When the reaction Hf(OtBu)4 → Hf(OtBu)3* + OtBu* (Hf(OtBu)4 = tetrakis(tert-butoxo)hafnium) at a full inhibitor layer of pyridine (bound by pyridine → pyridine*; 2.5 per nm²), less one molecule per cell, on clean ruthenium (0001) surface (1.57 nm² supercell, gas pressure 10 Pa) is calculated with transition-state theory on optB88-vdW//r2SCAN+rVV10 (remark: not checked against measurements; from a constrained structure, not a true saddle; with estimated vibrations), the log k (base 10, k in s⁻¹) for the surface reaction from the adsorbed state at 250 °C is 3.5. We ran r2SCAN on r2SCAN+rVV10 geometries on intact adsorbed SiMe2(NMe2)2 on adsorbate-free Co(0001) (1.19 nm⁻² coverage) and found that its adsorbate-modified work function is 2.92 eV. When carbon hopping between interstitial positions in AuAl$_2$ [Fm-3m, #225] is calculated with RPBE + harmonic transition-state theory on rescaled r2SCAN geometries and vibrations (remark: not checked against measurements), the log10 diffusivity (m²/s, T = 100 °C) is -16.0, the log10 diffusivity (m²/s, T = 400 °C) is -11.3, the log10 diffusivity (m²/s, T = 800 °C) is -9.2, the diffusion activation energy Q (from the slope of the Arrhenius plot at 400 °C) is 0.77 eV and the log10 D$_0$ (D$_0$ in m²/s, T = 400 °C) is -5.6. We ran HSE06 on r2SCAN geometries on a Zn atom (bonded to 3 O; to 4 O without the defect; 3.14 Å from the defect) at an O vacancy (charge +2; the missing O was bonded to 2 In and 1 Ga; nearest metals In at 2.4 Å, In at 2.5 Å, Ga at 2.9 Å, Ga at 3.0 Å and Zn at 3.1 Å) in amorphous InGaZnO4 of low density (5.53 g/cm³) (remark: such values missed their lab check; a learned potential made the glass) and found that its ⁶⁷Zn NMR quadrupolar coupling parameter C_Q is 52.3 MHz. We ran r2SCAN + transition-state theory with r2SCAN vibrations on Al on Mo's site paired with one Mo vacancy in Mo$_3$Al [Pm-3n, #223] (remark: this method missed its lab check on diffusion in compounds) and found that its lg D of the migrating defect, D in cm² s⁻¹, 300 °C is -30.0. When gaseous Ni(PH3) (name: (phosphine)nickel) is calculated with binary-encounter-Bethe (BEB) theory on Hartree-Fock orbitals with an ωB97M-V threshold (remark: not checked against measurements; its ionization threshold is unsure; Hartree-Fock's electronic state may differ from DFT's), the total electron-impact ionization cross section Q$_{ion}$(8 eV) is 0.244 Å², the total electron-impact ionization cross section Q$_{ion}$(10 eV) is 0.568 Å², the total electron-impact ionization cross section Q$_{ion}$(12 eV) is 1.06 Å², the total electron-impact ionization cross section Q$_{ion}$(15 eV) is 1.97 Å², the total electron-impact ionization cross section Q$_{ion}$(20 eV) is 3.77 Å² and the total electron-impact ionization cross section Q$_{ion}$(30 eV) is 6.18 Å². We ran DFT-r2SCAN on S substituting for Al at the metastable form of the coincidence interface of Al3Sc(111) with N-terminated wurtzite AlN(000-1) (most stable site, one solute atom per 1.16 nm², matched at 4:13 surface cells, rotated by 13.9°, AlN strained by 3.2% and 3.2%) (remark: an idealized interface, with no sites tried inside the AlN; the clean interface may be only metastable) and found that its d$_{min}$(S-Al) at the S solute is 2.40 Å, its d$_{min}$(S-Sc) at the S solute is 2.47 Å, its d$_{min}$(S-N) at the S solute is 3.04 Å, its q$_{Bader}$ of the S solute is -1.67 e and its atomic volume of the S solute (Voronoi) is 17.8 Å3. We ran ωB97X-D3(BJ) on gaseous [(InH3)2]⁺ (doublet, in loosely held pieces, cation of: indium trihydride dimer) and found that its ZPE is 1.006 eV, its smallest harmonic wavenumber is 30 1/cm and its highest harmonic vibrational frequency is 4274 1/cm.